Simulation summary

Within r²SCAN, PuFe<sub>2</sub>AsN in Cmcm, no. 63 is found to have a calculated band gap of 0.00 eV.
Within r2SCAN+rVV10, Cu<sub>2</sub>InGaTe<sub>2</sub>Se<sub>2</sub> in C2, no. 5 is found to have an electron mass (at 19° from a) of 0.064 m_e, an electron mass (at 19° from the normal to the ab plane) of 0.074 m_e and an electron mass (along b) of 0.077 m_e.
Within r²SCAN, BaNi<sub>5</sub>Si<sub>3</sub> in Cmcm, no. 63 is found to have a unscreened plasma energy of free electrons of 2.82 eV, a least unscreened plasma energy over polarisations of 2.52 eV, a lowest plasmon of 13.05 eV, a plasmonic quality −ε1/ε2 at 633 nm of 0.27, a sunlight absorbed by an opaque piece of 42 % and a daylight through a 10 nm film of 30 %.
Within r2SCAN shifted to the HSE06 gap, defect chalcopyrite MnGa<sub>2</sub>S<sub>4</sub> is found to have an onset of direct absorption at 1 per μm of 3.57 eV, a calculated onset above band gap of 0.05 eV, an onset of direct absorption at 10 per μm of 4.00 eV, a direct absorption at 589 nm of 0.00 per μm and an efficiency of an ideal solar cell 0.5 μm thick by direct absorption of 1.0 %.
Sc<sub>4</sub>AgAuGa<sub>2</sub> in R-3m, no. 166 was studied in r²SCAN, where its interband ε2 (3 eV) equals 11 and its interband ε2 (5 eV) equals 8.0.
Within r²SCAN, IrHoSr2O6 in C2/m, #12 is found to have a formation energy of -2.62 eV/atom.
Within r2SCAN+U, Ba2CrO3Cl in P4/nmm is found to have an electron mass (in the ab plane) of 0.50 m_e.
Within r2SCAN shifted to the HSE06 gap, LaF<sub>3</sub> in Pnma, no. 62 is found to have an onset of direct absorption at 1 per μm of 9.79 eV, a calculated onset above band gap of 0.05 eV, an onset of direct absorption at 10 per μm of 9.87 eV, a direct absorption at 589 nm of 0.00 per μm and an efficiency of an ideal solar cell 0.5 μm thick by direct absorption of 0.0 %.
Within r²SCAN, Ni2AlSi in P63/mmc is found to have a bulk modulus of 182 GPa.
Within r²SCAN, KIn(TeO<sub>3</sub>)<sub>2</sub> in Pnma, no. 62 is found to have an electrons per atom (filled shells, K 3p) of 6.0, a band centre from the valence band top (filled shells, K 3p) of -11.32 eV, an electrons per atom (filled shells, In 5s) of 0.5, a band centre from the valence band top (filled shells, In 5s) of -5.41 eV, an electrons per atom (filled shells, In 5p) of 0.8 and a band centre from the valence band top (filled shells, In 5p) of -3.77 eV.
La<sub>2</sub>MgRh<sub>2</sub> in P4/mbm, no. 127 was studied in r²SCAN, where its states at the Fermi level equals 0.29 per eV per atom.
Ag<sub>3</sub>WO<sub>3</sub>F<sub>3</sub> in R3, no. 146 was studied in r²SCAN, where its mean Bader charge (Ag) equals 0.78 e, its mean Bader charge (W) equals 3.10 e, its mean Bader charge (O) equals -1.06 e and its mean Bader charge (F) equals -0.76 e.
Within r2SCAN+U, Co<sub>2</sub>Ge<sub>3</sub>O<sub>8</sub> in C2/m, no. 12 is found to have a net magnetic moment of 0.00 μB/atom.
Within r²SCAN, Bi<sub>2</sub>GeO<sub>5</sub> in C2/c, no. 15 is found to have an elastic constant (C46) of 2.4 GPa.
FeSi-type RuSi was studied in r²SCAN, where its mean electron effective mass equals 1.50 m_e.
Within r2SCAN+rVV10, K<sub>10</sub>O<sub>3</sub>I<sub>4</sub> in I4/mmm, no. 139 is found to have a hole mass (in the ab plane) of 1.4 m_e.
Within r2SCAN+rVV10, Ba<sub>4</sub>Ir in Cmmm, no. 65 is found to have a mean Bader basin volume (Ba) of 52.8 Å³ and a mean Bader basin volume (Ir) of 45.3 Å³.
Ta<sub>6</sub>WFe in I4/mmm, no. 139 was studied in r²SCAN, where its plasma frequency equals 5.10 eV, its rms Fermi velocity equals 4.89 ×10⁵ m/s, its resistivity times mean free path equals 9.98 ×10⁻¹⁶ Ω m², its lowest plasma frequency equals 3.77 eV, its highest plasma frequency equals 5.65 eV and its resistivity times mean free path along best axis equals 8.09 ×10⁻¹⁶ Ω m².
Within r2SCAN+rVV10, K<sub>2</sub>PdWS<sub>4</sub> in Fddd, no. 70 is found to have an energy above hull of 40 meV/atom, a cohesive energy of 4.36 eV/atom, a density of 4.05 g/cm³ and a formation energy with spin-orbit coupling of -0.973 eV/atom.
K<sub>2</sub>AcSbTe<sub>4</sub> in P2/m, no. 10 was studied in r2SCAN+rVV10 shifted to the HSE06 gap, where its calculated onset above band gap equals 0.40 eV, its onset of direct absorption at 10 per μm equals 2.33 eV, its direct absorption at 589 nm equals 1.6 per μm and its efficiency of an ideal solar cell 0.5 μm thick by direct absorption equals 17.6 %.
Nb<sub>5</sub>Te<sub>4</sub> in I4/m, no. 87 was studied in r²SCAN, where its interband ε2 (3 eV) equals 13 and its interband ε2 (5 eV) equals 9.8.
Within r2SCAN shifted to the HSE06 gap, Ba3Zn2(BO3)3F in Pnma is found to have a refractive index at long wavelengths of 1.71, an electronic permittivity of 2.91, a refractive index at 589 nm of 1.72, a birefringence at long wavelengths of 0.017, a birefringence at 589 nm of 0.018 and a Abbe number of 59.
Within r²SCAN, LiBiHfS<sub>4</sub> in Imma, no. 74 is found to have a volume of 23.7 Å³/atom.
HfNAt in Pmmn, no. 59 was studied in r2SCAN+rVV10, where its electron mass within layers equals 0.28 m_e, its electron density of states mass equals 1.2 m_e, its effective density of conduction states at 300 K equals 3.1e+19 per cm³, its distance to the next conduction band equals 1.45 eV, its hole mass equals 0.33 m_e and its hole mass within layers equals 0.24 m_e.
Fe<sub>2</sub>AlGe in Pm-3m, no. 221 was studied in r²SCAN, where its interband ε2 (3 eV) equals 10 and its interband ε2 (5 eV) equals 9.8.
Within r2SCAN+rVV10, Sr2SnSe2S2 in P21/m is found to have a calculated band gap of 1.87 eV.
VPd<sub>12</sub>Ag<sub>3</sub> in P4/mmm, no. 123 was studied in r²SCAN, where its calculated band gap equals 0.00 eV.
LiNbO<sub>3</sub> in C2/m, no. 12 was studied in r²SCAN, where its mean electron effective mass equals 4.50 m_e.
Within r²SCAN, Ti<sub>2</sub>PtSi<sub>2</sub> in C2/m, no. 12 is found to have a colour CIELAB (L*) of 76, a colour CIELAB (a*) of 1, a colour CIELAB (b*) of 3 and a colour CIELAB (C*) of 3.
Within r²SCAN, La<sub>2</sub>Ag<sub>4</sub>Zn<sub>5</sub> in Fmmm, no. 69 is found to have a mean Bader charge (La) of 1.50 e, a mean Bader charge (Ag) of -0.62 e and a mean Bader charge (Zn) of -0.10 e.
InGaVF6 in P312 was studied in r2SCAN+U, where its mean Bader charge (In) equals 0.99 e, its mean Bader charge (Ga) equals 2.18 e, its mean Bader charge (V) equals 1.62 e and its mean Bader charge (F) equals -0.80 e.
Within HSE06, Sr<sub>3</sub>Nb<sub>2</sub>VO<sub>9</sub> in P-3m1, no. 164 is found to have a calculated band gap of 1.05 eV.